Simulation summary

With r²SCAN, we obtain for KZn(CO3)F [No. 188] (at 300 K) a four phonon percent of heat carrying phonons scattering of 20 and a tunnelling percent of conductivity of 24.

With r²SCAN+rVV10, we obtain for P42/nmc Nb4O5(201) on P63/mmc CuS(0001) a shortest distance across of 2.30 Å and a contact potential of -1.75 eV.

With HSE06 with spin–orbit coupling, we obtain for p-type carriers in tetragonal palladium(II) oxide [No. 131] a highest power factor over relaxation time (with a coefficient of at least 100 microvolt per K, 300 K) of 5.8 ×10¹⁰ W/(m K² s).

Calculations on a Zr dopant on a La site (Zr_La) in La2Ag2O2TeSe [No. 99] (site 1b at 0.5 0.5 0.6, in the growth that favours it most) with r²SCAN with HSE06 band edges yield a formation energy with Fermi level at valence band top (charge +1) of 0.24 eV.

With r²SCAN+rVV10, we obtain for PbCl3 [No. 59] a daylight through a 10 nm film of 81 %.

Calculations on scandium vanadate (ScVO4) [No. 13] with r²SCAN yield an electron polaron mass of 13 m_e.

With r²SCAN with spin–orbit coupling, we obtain for MnFeRuAs [No. 216] a magnetic anisotropy constant of -1.27 MJ/m³ and a magnetic anisotropy energy of -0.20 meV per magnetic atom.

With r²SCAN, we obtain for MgTi2V [No. 123] a universal anisotropy index of 2.3.

Calculations on Mg2Ir5B2As [No. 127] with r²SCAN with spin–orbit coupling (remark: The undoped crystal's own electrons and holes change the coefficient by 10 μV/K or more up to 10²¹ per cm³ at 300 K, up to 10²¹ at 600 K and up to 10²¹ at 900 K, and the second set's often at heavier doping and lower temperature too. Those values, of which some even have their sign reversed, hang on the overlap, and on giving electrons and holes the same relaxation time. r2SCAN can close a real gap) yield a undoped Seebeck coefficient (900 K) of -5 μV/K.

With r²SCAN, we obtain for Au-197 Moessbauer spectrometry of Ba2Au2In3 [No. 12] a quadrupole splitting (Au) of 1.74 mm/s, a field gradient Vzz (Au) of 16.2 ×10²¹ V/m² and a field gradient's asymmetry (Au) of 0.28.

Calculations on Sr2FeO3 [No. 71] with r²SCAN yield a Neel temperature of 147 K, a mean field temperature of 423 K, a Curie Weiss temperature of -371 K, a magnon bandwidth of 58 meV and a fastest magnon speed of 30 km/s. In the lab, Sr2FeO3 (phase not stated) shows a Néel temperature of 179 K.

Calculations on mercury(II) chloride (HgCl2) [No. 62] with r²SCAN+rVV10 yield a field gradient Vzz (Hg) of -58.2 ×10²¹ V/m², a field gradient's asymmetry (Hg) of 0.01, a quadrupole coupling size (Hg) of 545 MHz and a highest NQR line (Hg) of 272 MHz.

Calculations on p-type carriers in 8H-zinc sulphide with HSE06 with spin–orbit coupling yield a Seebeck coefficient at 600 K (doping 1e+18 per cm³) of 660 μV/K, a Seebeck coefficient at 600 K (doping 1e+19 per cm³) of 463 μV/K and a Seebeck coefficient at 600 K (doping 1e+20 per cm³) of 272 μV/K.

Calculations on HfPt2Cu [No. 139] with r²SCAN yield a field gradient Vzz (Hf) of -9.45 ×10²¹ V/m², a quadrupole coupling size (Hf) of 770 MHz, a highest NQR line (Hf) of 165 MHz, a field gradient Vzz (Pt) of 7.53 ×10²¹ V/m² and a field gradient's asymmetry (Pt) of 0.00.

Calculations on Co8N [No. 225] with r²SCAN yield a colour CIELAB (b*) of 8 and a colour CIELAB (C*) of 9.

Calculations on CB electrons in D023 hafnium trialuminide with r²SCAN with spin–orbit coupling (remark: The undoped crystal's own electrons and holes change the coefficient by 10 μV/K or more up to 10²¹ per cm³ at 300 K, up to 10²¹ at 600 K and up to 10²¹ at 900 K, and the second set's often at heavier doping and lower temperature too. Those values, of which some even have their sign reversed, hang on the overlap, and on giving electrons and holes the same relaxation time) yield a Seebeck coefficient at 300 K (doping 1e+21 per cm³) of 1 μV/K.

With r²SCAN, we obtain for Ba4PtSn [No. 15] a field gradient Vzz (Pt) of 17.8 ×10²¹ V/m², a field gradient's asymmetry (Pt) of 0.80, a field gradient Vzz (Sn) of 8.68 ×10²¹ V/m² and a field gradient's asymmetry (Sn) of 0.40.

With r²SCAN, we obtain for LaY2Mg3Pt3 [Amm2] a field gradient Vzz (La) of -0.28 ×10²¹ V/m², a quadrupole coupling size (La) of 1.40 MHz and a highest NQR line (La) of 0.299 MHz.

With r²SCAN with HSE06 band edges, we obtain for a Co dopant on a Cu site (Co_Cu) in Cu2TiTe3 [No. 12] (site 4i at 0.05 0 0.15, in the growth that favours it most) a formation energy with Fermi level at valence band top (charge -2) of 1.39 eV.

Calculations on BaP4Te2 [No. 62] with r²SCAN with spin–orbit coupling (remark: The undoped crystal's own electrons and holes change the coefficient by 10 μV/K or more up to 10¹⁸ per cm³ at 900 K, and the second set's often at heavier doping and lower temperature too. Those values hang on the gap, and on giving electrons and holes the same relaxation time. r2SCAN usually makes a gap too narrow. HSE06 gives these bands a gap of 1.64 eV) yield a undoped conductivity over relaxation time (a, 600 K) of 2.8e-05 ×10¹⁸ per Ω m s, a undoped conductivity over relaxation time (b, 600 K) of 2.7e-05 ×10¹⁸ per Ω m s and a undoped conductivity over relaxation time (c, 600 K) of 3.7e-05 ×10¹⁸ per Ω m s.

Calculations on NiTeO2 [No. 166] with r²SCAN yield a Curie Weiss temperature of -29 K.

With r²SCAN with spin–orbit coupling, we obtain for LaCoIr [No. 12] an orbital moments (spins along [302], La) of -0.005 μB and an orbital moments (spins along [302], Co) of 0.087 μB.

With r²SCAN, we obtain for Ir-193 Moessbauer spectrometry of AuIr(SO4)2 [No. 12] a quadrupole splitting (Ir) of 1.00 mm/s, a field gradient Vzz (Ir) of 6.48 ×10²¹ V/m² and a field gradient's asymmetry (Ir) of 0.10.

Calculations on Ge3As2P [No. 12] with r²SCAN with spin–orbit coupling (remark: The undoped crystal's own electrons and holes change the coefficient by 10 μV/K or more up to 10¹⁸ per cm³ at 600 K and up to 10¹⁹ at 900 K, and the second set's often at heavier doping and lower temperature too. Those values hang on the gap, and on giving electrons and holes the same relaxation time. r2SCAN usually makes a gap too narrow. HSE06 gives these bands a gap of 0.98 eV) yield a undoped conductivity over relaxation time (best conducting, 300 K) of 9.5e-06 ×10¹⁸ per Ω m s and a undoped conductivity over relaxation time (second, 300 K) of 4.7e-06 ×10¹⁸ per Ω m s.